Computed values

Within HSE, Co5FeO12 in C2/m, monoclinic is found to have a computed band gap of 1.98 eV.